First-principles data

[PBEsol] diamond-cubic Ge (space group Fd-3m), Cr migration by the interstitial mechanism, path: the lowest for long-range travel, charge +1 (remark: the same calculation in r2SCAN missed its lab check): minimum eigenvalue of ΔP_ij = P_ij(saddle) − ⟨P_ij(ground state)⟩, averaged over orientations, P being the elastic dipole tensor (positive for expansion) = 2.3 eV, ΔP_2 (ΔP_1 ≤ ΔP_2 ≤ ΔP_3), principal values of the saddle-point elastic dipole minus the orientation-averaged ground-state dipole, positive = expansive = 2.9 eV, max. principal value of the migration dipole tensor, transition state minus orientational average of the ground state (> 0 for expansion) = 2.9 eV
[PBE0-D3(BJ)//ωB97X-D3(BJ)] electron-induced loss of a singly charged fluorine cation from gas-phase SnH₂F leaving neutral SnH₂ and 2 free electrons (remark: not checked against measurements): thermodynamic threshold energy at 0 K = 21.27 eV
[PBE0-D3(BJ)//ωB97X-D3(BJ)] reaction VOF₃(g) + e⁻ → VOF₂(g) + F⁻(g) (remark: not checked against measurements): thermodynamic threshold energy at 0 K = 1.60 eV
[r²SCAN+rVV10] tetragonal (P42/nmc) phase of HfO₂ doped with Y on 6.25% of cation sites, with 1.56% of the O sites vacant for charge compensation, clamped to the polar phase's (001) plane at -2% biaxial strain, in its own lowest orientation, one quasi-random Hf30Y2O63 cell: mean BEC of Y = 3.98 e, mean BEC of Hf = 5.26 e, mean BEC of O = -2.63 e
[RPBE] O_i at the asymmetric 22° GB (10 -9 -1 7)/(5 -11 6 7), hcp Ru, site ranked 100 of 136 from the most stable by a learned potential, 0.84 solute atoms per nm² (remark: not checked against measurements): E_seg relative to the most stable site in bulk Ru (negative if bound) = -0.51 eV
[ωB97X-D3(BJ)] transition state of the gas-phase reaction HfCpCl3 + Si(NH2)(OSiH3)3 → Hf(NH2)CpCl2 + SiCl(OSiH3)3, singlet path; second reactant: a molecular model of an amino group on oxide; surface modeled: silicon oxynitride (remark: another of the model's groups binds in the highest saddle, which may lie too low): imaginary-mode wavenumber (magnitude) = 34 1/cm, Hf···O separation in the additional bonding contact between the reactants = 2.31 Å, Mayer bond order of the extra hafnium–oxygen bond connecting the two reactant fragments = 0.32, Σq_Hirshfeld (atoms of reactant 1) = 0.03 e
[r2SCAN] monoclinic HfO2 (space group P21/c), Ti on Hf's site next to interstitial O, charge -2, on the O site with 3 Hf at 2.04 to 2.14 Å: Bader charge of one O atom 3.2 Å from the defect center = -1.33 e, Bader charge of one O atom 3.7 Å from the defect center = -1.33 e, Bader charge on a single O atom at 3.8 Å from the defect centre, the lower of 2 distinct values there = -1.35 e, net Bader charge of one oxygen atom located 3.8 Å from the center of the defect, for the higher-valued of 2 kinds of site there = -1.28 e, Bader charge of one O atom 4.0 Å from the defect center = -1.28 e, Bader charge on a single O atom at 4.2 Å from the defect centre, the lower of 2 distinct values there = -1.36 e
[transition-state theory on r²SCAN+rVV10] amorphous TiO₂ with 4.1 OH/nm², tetrakis(dimethylamido)hafnium adsorbed on a full inhibitor layer of pyridine (bound by pyridine + H* → C5H6N*; 1.4 per nm²), less one molecule per cell,, 1.46 nm² cell (remark: not checked against measurements; one patch of a glass that a learned potential made; with estimated vibrations): molecular desorption activation energy from the local Arrhenius slope at 250 °C = 2.23 eV, log10 of the prefactor of molecular desorption in s⁻¹ at 250 °C = 23.0, log10 of the molecular desorption rate constant in s⁻¹ at 150 °C = -3.6, log10 of the molecular desorption rate constant in s⁻¹ at 250 °C = 1.5, log10 of the molecular desorption rate constant in s⁻¹ at 350 °C = 4.9
[r²SCAN+rVV10 on r²SCAN geometries] an extra Ga atom in amorphous SiO2, charge +1, Fermi level at mid-gap, mean over cells' lowest sites (remark: not checked against measurements; a learned potential made the glass): formation energy with μ_Ga = E(bulk Ga) = 0.89 eV, solution energy relative to a free Ga atom = -2.15 eV
[transition-state theory on r²SCAN+rVV10] isolated Ta(ads) at step B (triangular microfacet) of Cu(111) (remark: this method missed its lab check on barriers; the adatom is metastable, as it's lower once it enters or rearranges the surface; functionals disagree on its spin; only a scale, as the barrier is under 3 kT): terrace hopping rate per path at 25 °C = 1.2e+11 s⁻¹, terrace hopping rate per path at 100 °C = 2.1e+11 s⁻¹, terrace hopping rate per path at 250 °C = 3.7e+11 s⁻¹, terrace hopping rate per path at 400 °C = 5.1e+11 s⁻¹
[rev-vdW-DF2//r²SCAN+rVV10] amorphous InGaZnO₄ with 6.9 OH/nm², Mo(CO)6 adsorbed, 1.16 nm² cell (remark: not checked against measurements; one patch of a glass that a learned potential made; the slab has a lower form): molecular adsorption energy (negative if bound) = -0.62 eV
[rev-vdW-DF2//r²SCAN+rVV10] amorphous SiO₂ with 4.1 OH/nm², MoOCl4 adsorbed on a full inhibitor layer of (dimethylamino)trimethylsilane (bound by SiMe3(NMe2) + H* → SiC3H9* + C2H7N; 2.8 per nm²), 1.45 nm² cell (remark: not checked against measurements; one patch of a glass that a learned potential made; the slab has a lower form): molecular adsorption energy (negative if bound) = -0.45 eV
[PW6B95-D3(BJ)//ωB97X-D3(BJ)] exchange reaction HfF₄(g) + AlH₃(g) → HfHF₃(g) + AlH₂F(g) (remark: not checked against measurements): ΔH_rxn at 298 K = 26.2 kJ mol⁻¹
[r2SCAN] GaN, K interstitial migration, path: the lowest for long-range travel within one plane, charge +1 (remark: not checked against measurements): minimum eigenvalue of ΔP_ij = P_ij(saddle) − ⟨P_ij(ground state)⟩, averaged over orientations, P being the elastic dipole tensor (positive for expansion) = -8.0 eV, ΔP_2 (ΔP_1 ≤ ΔP_2 ≤ ΔP_3), principal values of the saddle-point elastic dipole minus the orientation-averaged ground-state dipole, positive = expansive = 3.2 eV, max. principal value of the migration dipole tensor, transition state minus orientational average of the ground state (> 0 for expansion) = 4.6 eV
[r²SCAN + T-matrix and Boltzmann transport] alpha-Al₂O₃ (space group R-3c), point defect Sb_Al, charge +2, no free-carrier scattering, 1e20 defects/cm³ (remark: this method missed its lab check on dopants that give free carriers; the defect's scattering is probably a little low): mean phonon scattering rate at 2 THz due solely to defect-induced IFC changes = 0.19 ns⁻¹, mean phonon scattering rate at 3 THz due solely to defect-induced IFC changes = 1.1 ns⁻¹, mean phonon scattering rate at 4 THz due solely to defect-induced IFC changes = 3.9 ns⁻¹, mean phonon scattering rate at 6 THz due solely to defect-induced IFC changes = 26 ns⁻¹, mean phonon scattering rate at 8 THz due solely to defect-induced IFC changes = 75 ns⁻¹, mean phonon scattering rate at 12 THz due solely to defect-induced IFC changes = 140 ns⁻¹
[LAK on r²SCAN geometries] a-In-Zn-O (cation ratio In:Zn = 5:1), O atom (neighbours In at 2.10 Å (which has 5 O), In at 2.25 Å (4 O), In at 2.41 Å (6 O), In at 2.42 Å (6 O); 2.83 Å from the defect) at an O vacancy (charge +1; the missing O was bonded to 3 In; nearest metals In at 2.1 Å, In at 2.5 Å, In at 2.6 Å, In at 3.1 Å and In at 3.3 Å) (remark: a learned potential made the glass; it may ionize in a larger cell; this form is never the stable one in HSE06): s-orbital spin population in the atom's PAW sphere = 0.009 electrons, on-site p spin magnetisation within the PAW radius = 0.081 electrons